Computed values

TaNb3W2C3 (tantalum niobium tungsten carbide) (space group P3m1), neutral Nb-site vacancy (site 3 of 3), supercell size: 36 atoms
functional: DFT (PBEsol)
density of states within about 0.4 eV of the Fermi level: 0.452 states/eV per atom